Simulation summary

amorphous SiO2 with 4.1 OH per nm², band of the umbrella of CH3 bonded to O (2 modes per cell) at the reacting site after the step O-H* + O-Hf(OMe)3* → (O)2Hf(OMe)2* + MeOH (earlier: Hf(OMe)4 monomer binds at O-H and loses OMe as MeOH), 1.5 nm² cell / DFT-PBEsol (remark: not checked against measurements; one small patch, and a learned potential made the glass; the product may have lower forms) / infrared intensity (per cell, field normal to the surface): 1.5 km/mol